Computed values

At the ωB97M-V/SMD//B3LYP-D4 level, SiF3-OSiH3 + H2O in water, first intermediate of Si-O bond hydrolysis (cluster model of SiO2) (4 further explicit waters, in pure water, associative path; at this point: adduct) shows a Si-O WBO (bond to leaving group) of 0.68, a net atomic charge of the silicon centre from intrinsic atomic orbitals of 2.02 e and an IAO charge on the leaving O of -1.02 e.

At the r²SCAN+rVV10 level, the band of the bend of CH bonded to two C and two Mo (mixed with the bend of CH bonded to two C and Mo; C-C stretch of CH bonded to two C and Mo; the 3rd highest in wavenumber of 5 such; one mode per cell) at the reacting site after the step C5H5* → C5H4* + H* (earlier: Cp is adsorbed alone) on pristine Mo(110) (1.1 nm² surface cell) (remark: such values missed their lab check in r2SCAN+rVV10; the product may have lower forms) shows a wave number (harmonic) of 1002 1/cm.

At the r²SCAN on HSE06 geometries level, B on Ga's site next to Fe on Ga's site in wurtzite GaN in P63mc (charge -1, spin 2, about C1 symmetry) shows a total boron spin population of 0.00 electrons, a total iron spin population of 3.55 electrons, a total gallium spin population of 0.08 electrons and a total nitrogen spin population of 0.37 electrons.

According to DD-r²SCAN, the Hf–vacancy complex (Hf_Al–V_La) in rhombohedral perovskite LAO (minimum-energy configuration at every charge state) (remark: rough, as the host's stress is far from linear; not checked against measurements) has a lowest eigenvalue of the elastic dipole tensor in charge state -2, with the Fermi level at the VBM (positive for lattice expansion) of 13.0 eV, a second-largest principal value of the elastic dipole tensor Pij at q = -2 with the Fermi level at the valence band edge (positive sign for expansion) of 20.0 eV and a P1 in the -2 charge state for EF = Ev (elastic dipole principal values ordered P1 ≥ P2 ≥ P3, positive for dilatation of the crystal) of 21.8 eV.

According to r²SCAN, Br migration by the interstitial mechanism in TiAlN2 in I41/amd (at rest Br takes a site of N and pushes that atom out, at the highest saddle for diffusion within the (001) plane, Br next to 2 Al and 4 N and 3 Ti, host N displaced off the lattice sites) has a q_Bader(Br) of -0.80 e and a bromine atomic volume V from Bader partitioning of 16.2 Å^3.

According to r²SCAN+rVV10, a gain peak (mostly the Si-H stretch of SiH bonded to Ge and two Si) in the infrared difference spectrum (after less before, reacting groups only, field normal to the surface, 20 cm-1 line width) of the step SiH4(g) → SiH3* + H* (at two bonded surface atoms (bare Ge and bare Ge)) on otherwise H-covered Si(110) (1.3 nm² cell) (remark: not checked against measurements; the product may have lower forms) has an IR intensity gained per cell (single-line equivalent at equal height) of 5.9 km/mol.

According to HSE, the F–Ga complex (F_O–Ga_Al) in θ-aluminum oxide in C2/m (charge 0, spin 1/2, on the Al site with 4 O at a mean 1.77 Å and the O site with 3 Al at a mean 1.83 Å, about Cs symmetry, nucleus: F with 2 Al at 1.85 Å, part of the defect, 2.21 Å from the atom with the most spin) (remark: this charge is never the stable one) has a net spin within the atom's Voronoi cell of 0.120 electrons, a Ns↑ − Ns↓ in the atom's PAW sphere of 0.014 electrons and an atomic p spin population ρp (PAW sphere) of 0.043 electrons.

According to r²SCAN ΔSCF on r²SCAN+rVV10 geometries, an N atom (in C4H12N, which has no bond to the surface; bonded to 2 H and 2 C; donating 2 H bonds to O) of reacted HNEt2 (turned into C4H12N (with H from the slab, with no bond to the surface)) on (0001) face of low quartz (α-SiO2), terminated by geminal silanols at 9.7 per nm² (surface concentration Γ = 0.70 nm⁻²) (remark: its lab check passed, but had no case like this; other products may be lower) has a N 1s binding energy (referenced to the vacuum level of the adsorbate-free surface, calibrated to one measured line) of 406.69 eV.

At the ωB97X-D3(BJ) level, gaseous NbCl5(thf)⁺ (doublet, cation of: pentachloro(tetrahydrofuran)niobium) shows a max. Hirshfeld spin on any one Cl atom of 0.50 and a Hirshfeld spin population on the tetrahydrofuran ligand of 0.00.

At the PBEsol on HSE06 geometries level, the Ca–N complex (Ca_Ga–N_O) in monoclinic gallium(III) oxide (charge +3, spin 1/2, on the O site with 3 Ga at a mean 1.91 Å and the Ga site with 6 O at a mean 2.00 Å, about C1 symmetry, nucleus: N with 2 O at 1.33 to 1.36 Å and 1 Ga at 2.24 Å, part of the defect and with the most spin) shows a ¹⁴N isotropic hyperfine coupling constant of 25.7 MHz, a dipolar hyperfine coupling T of ¹⁴N (A∥ = A_iso + 2T) of 33.7 MHz, a ¹⁴N nuclear quadrupole coupling constant of 4.48 MHz and a net spin within the atom's Voronoi cell of 0.571 electrons.

At the r²SCAN+rVV10 level, a GaSe-supported ZrSSe layer (Se-Zr-S bottom to top) in AbbA AcB registry (stacking written from the bottom layer up, anion sites capitalized, lattice mismatch fully accommodated by strain) (remark: not checked against measurements) shows a relative stacking energy (AbbA BaC set to zero) of 62.57 meV per unit cell, a van der Waals gap (distance between facing atomic planes) of 3.814 Å and an electrostatic potential step Δφ across the slab (vacuum above minus below) of -52.5 mV.

At the B3LYP-D4/C-PCM level, the second transition state in the aqueous cleavage of the Si-Si bond of Si(OH)3-Si(SiH3)(GeH3)2 (a cluster model of SiGe) by HF (3 further explicit waters, etchant at 1 mol/L, associative path; at this point: Si-Si breaks) shows a Si–Si(leaving group) distance of 3.075 Å and a magnitude of the imaginary frequency ν‡ of 51 1/cm.

At the DD-PBE0 on HSE06 geometries level, a substitutional Fe dopant (Fe_C) in cubic diamond (carbon) (charge -1, spin 1/2, about C3v symmetry, nucleus: C with 3 C at 1.49 to 1.52 Å and 1 Fe at 1.75 Å, 1.75 Å from the atom with the most spin, mean of 3 alike) shows an isotropic ¹³C hyperfine coupling constant of -13.8 MHz, a dipolar part of the ¹³C hyperfine interaction, (A∥ − A_iso)/2 of 1.12 MHz and a net spin within the atom's Voronoi cell of 0.004 electrons.

At the r²SCAN level, an O atom (bonded to 1 In and 2 Ga; 2.69 Å from the defect) at an O vacancy holding one H (charge +1; as H on metal; the missing O was bonded to 3 Ga; nearest metals Ga at 1.8 Å, Ga at 2.0 Å, Ga at 2.5 Å, Ga at 3.4 Å and In at 3.6 Å) in amorphous In-Ga-Zn oxide (In:Ga:Zn = 1:4:1) (remark: not checked against measurements; a learned potential made the glass; without the cell's charged background, about 0.2 eV higher per unit of positive charge; with the core hole its sign may differ) shows an initial-state O 1s core-level binding energy shift relative to the O average in the defect-free film of 0.07 eV and an initial-state chemical shift of the O 1s XPS binding energy from the same atom's defect-free value of 0.17 eV.

According to HSE, interstitial H near the interface of HfO2/SiO2 on Si(001) (in amorphous SiO2, 1.3 Å from interface 1 (SiO2 on the top Si(001) surface), bonded to 1 Si for q = +1 and 1 Si for q = -1) (remark: one site in one model; its rebonding leaves an atom further out short of a bond; this method missed its lab check) has an isotropic part of the 29Si hyperfine tensor at the atom with the largest spin, charge state 0 of -225.8 MHz.

At the HSE level, the N–vacancy complex (N_O–V_O) in zircon (ZrSiO4) (charge 0, spin 1/2, about Cs symmetry, nucleus: O with 1 Si at 1.63 Å and 2 Zr at 2.16 to 2.24 Å, 3.54 Å from the atom with the most spin, mean of 2 alike) (remark: this charge is never the stable one) shows a ¹⁷O A_iso of -5.81 MHz, a ¹⁷O anisotropic hfi parameter (A∥ − a)/2 of -2.47 MHz, a nuclear quadrupole coupling constant of ¹⁷O of -2.54 MHz, an EFG asymmetry parameter η of 0.77, a net spin within the atom's Voronoi cell of 0.029 electrons and a Ns↑ − Ns↓ in the atom's PAW sphere of 0.001 electrons.

At the DD-PBE0 on HSE06 geometries level, a Zn dopant on a La site (Zn_La) in A-type lanthana (charge +1, spin 1, about Cs symmetry, nucleus: La with 7 O at 2.34 to 2.80 Å, 2.76 Å from the atom with the most spin, mean of 2 alike) (remark: a lower, rearranged state exists; the isotropic part lacks core polarization) shows a ¹³⁹La isotropic hyperfine coupling constant of -7.56 MHz and an anisotropic HF constant b of ¹³⁹La (defined by A∥ = a + 2b) of 0.57 MHz.

According to transition-state theory on r²SCAN+rVV10, one N2 molecule in amorphous WO3 (remark: not checked against measurements; a learned potential made the glass; its cells are open ones, with large voids; uncertain by an order of magnitude or more; a real film may be far more permeable; in some cells the gas only turns or shifts at the saddle, or a lower path may be missing, or the top is approximate, as no saddle converged, or what the saddle joins is unconfirmed, or the barrier is only a lower bound for its path) has a log10 P (P in mol m⁻¹ s⁻¹ Pa⁻¹, dilute gas, 25 °C, median of 3 cells) of -10.9, a log10 P (P in mol m⁻¹ s⁻¹ Pa⁻¹, dilute gas, 200 °C, median of 3 cells) of -11.6 and a log10 P (P in mol m⁻¹ s⁻¹ Pa⁻¹, dilute gas, 400 °C, median of 3 cells) of -11.8.

According to r²SCAN+rVV10, Si(OEt)4 adsorbed on fluorinated anatase TiO2(101), with 5.2 terminal F and 5.2 bridging F per nm² (molecular adsorbate, areal density 0.86 nm⁻²) (remark: the gap nearly closes, so it's sensitive to the cell and method) has a q_ads (Bader, net) of 0.05 e and a vacuum level shift upon adsorption of -0.20 eV.

At the rev-vdW-DF2 level, Bi_2 cluster on 1L-WS2 (lowest-energy structure found, unreacted with the surface) (remark: the same calculation in r2SCAN+rVV10 missed its lab check) shows an energy released per atom when isolated adatoms aggregate into the cluster (positive if exothermic) of 1.34 eV, a detachment energy of one atom to an isolated adatom of 2.68 eV and an average energy per atom needed to remove all atoms of the cluster from the surface to vacuum as free atoms of 1.67 eV.

According to G0W0@ωB97X-D3(BJ)//ωB97X-D3(BJ), gaseous Zn(OEt)2 (name: diethoxozinc) (remark: not checked against measurements) has an EB of occupied level 2 (numbered from the HOMO, degenerate levels grouped) of 10.3 eV, an EB of occupied level 3 (numbered from the HOMO, degenerate levels grouped) of 10.7 eV, an EB of occupied level 4 (numbered from the HOMO, degenerate levels grouped) of 13.3 eV, an EB of occupied level 5 (numbered from the HOMO, degenerate levels grouped) of 13.5 eV, an EB of occupied level 6 (numbered from the HOMO, degenerate levels grouped) of 14.1 eV and an EB of occupied level 7 (numbered from the HOMO, degenerate levels grouped) of 14.4 eV.

According to HSE, a vanadium dopant on an Y site in C-type yttria (charge -1, spin 3/2, on the Y site with 6 O at a mean 2.28 Å, about S6 symmetry, nucleus: V with 6 O at 2.27 Å, part of the defect and with the most spin) has a net spin within the atom's Voronoi cell of 2.772 electrons, a Ns↑ − Ns↓ in the atom's PAW sphere of 0.017 electrons, an atomic p spin population ρp (PAW sphere) of 0.012 electrons and a d-projected spin magnetization within the atom's PAW sphere of 2.618 electrons.

According to ωB97M-V/SMD//B3LYP-D4 with 12 explicit outer waters, [Zr(C6H12NO3)(OH)(H2O)] (solvent: water) (octahedral, singlet, ligand bound by 3 alcohol O and 1 amine N; ligand, in any protonation state: triethanolamine) has a summed IAO partial charge of the outer waters of -0.26 e.

At the LDA on r²SCAN+rVV10 geometries level, a freestanding (-111)-oriented monoclinic Hf0.5Zr0.5O2 (P21/c) thin film with a thickness of 6 cation layers (Hf and Zr in alternate planes, 2×1 cell, bare, doped with 2 Y for Hf and 1 O vacancy per 88 Å² cell, dopants in the second cation layer) (remark: not checked against measurements; includes a move of the O vacancy to the surface) shows an energy to dissolve bixbyite Y2O3 in the host and precipitate monoclinic HfO2 of 0.349 eV per Y and a change in E_vac(dopant side) − E_vac(far side) due to doping of -0.29 eV.

At the r²SCAN level, a Ga atom (bonded to 4 O; 3.21 Å from the defect) at an O vacancy (charge +2; the missing O was bonded to 1 Ga and 3 Zn; nearest metals Zn at 2.2 Å, Ga at 2.2 Å, Zn at 2.2 Å, Zn at 2.6 Å and Ga at 3.2 Å) in amorphous In-Ga-Zn oxide (In:Ga:Zn = 2:1:3) (remark: such values missed their lab check; a learned potential made the glass; includes a lasting rearrangement of the glass; the sign means little, as η is near 1) shows a C_Q(⁷¹Ga) of -8.9 MHz and an EFG asymmetry parameter η of 0.90.

At the ωB97M-V//PBE0-D3(BJ) level, the gas-phase reaction Ti(CF3)(OMe)3 → Ti(OMe)3 + CF3 shows a Gibbs energy change on reaction at 700 K and 1 bar of 113 kJ mol⁻¹.

At the r²SCAN+rVV10//rev-vdW-DF2 level, the reaction Ru(cymene)(chd)* → Ru(cyclo[C(C(CH3)2)CHCHC(CH3)CHCH])(chd)* + H* on Ru(0001) precovered with 5.0 O per nm² (1.59 nm² cell, chd: 1,3-cyclohexadiene, cymene: p-cymene) (remark: the same calculation in rev-vdW-DF2 missed its lab check on clean surfaces' barriers) shows an activation energy (Ea) relative to the adsorbed reactant state of 0.37 eV and a difference in gas-referenced transition-state energy between the covered and clean surfaces (covered − clean) of 0.64 eV.

According to r²SCAN on r²SCAN+rVV10 geometries, a surface Al atom (bonded to 3 N, and to I of the adsorbate; 0.1 Å below the adsorbate-free surface's top heavy atom) beside reacted SiH2I2 (split into H2ISi (on Al and N) and I (on Al)) on clean AlN(10-10) (surface concentration Γ = 1.08 nm⁻²) (remark: other products may be lower) has an atoms-in-molecules (AIM) charge on Al in the ground state of 2.36 e and a Q_Bader of Al (final state, incl. core-hole charge) of 2.48 e.

At the LAK on r²SCAN geometries level, an O atom (bonded to 1 Ga and 2 Zn; 3.94 Å from the defect) at an O vacancy holding one H (charge +1; as H on metal; the missing O was bonded to 1 Ga and 2 Zn; nearest metals Zn at 1.8 Å, Ga at 1.8 Å, Ga at 2.8 Å, Zn at 2.9 Å and Zn at 3.4 Å) in non-crystalline In–Ga–Zn oxide with [In]:[Ga]:[Zn] = 1:3:6 (remark: such values missed their lab check; a learned potential made the glass; the sign means little, as η is near 1) shows a ¹⁷O quadrupolar coupling constant C_Q of -3.91 MHz.

At the PBEsol on r²SCAN+rVV10 geometries level, a short-circuited Pt(001)/BaTiO3(001)/Pt(001) capacitor with a tetragonal P4mm film (film of 17 cation planes ending in BaO, fcc Pt taking the film's in-plane lattice, abrupt single-domain model, one complete Pb layer replacing the outermost cations at the top interface, top interface at the tail of P) (remark: not checked against measurements) shows an internal electric field along the film normal (positive along the polarization) of 0.8 MV/cm.

According to DD-r²SCAN, a Se dopant on an O site (Se_O) in zincite (zinc oxide) (spin magnetic moments of 1 and 0 μB in charge states +1 and 0, respectively) (remark: the carrier changes its orbital on the way; from an extrapolated curve; such barriers missed their lab check, and real ones can be far lower) has a classical thermal barrier for hole capture from the 1D configuration-coordinate model, starting charge state 0 of 0.01 eV.

At the r²SCAN+rVV10 level, a Si atom (in CH3Cl2Si; bonded to C and 2 Cl, and to Si of the surface) of reacted SiMeCl3 (split into CH3Cl2Si (on Si and Ti) and Cl (on Ti)) on bare C54-TiSi2(001) (coverage 0.64 per nm²) (remark: the thin slab distorts; the surface is metastable, as it has a lower form; other products may be lower) shows a Si-C bond distance of 1.86 Å, a Si-Cl bond distance of 2.18 Å, a distance from Si to the surface Si atom it is bonded to of 2.36 Å and a Δz above the uppermost heavy atom of the adsorbate-free surface of 2.4 Å.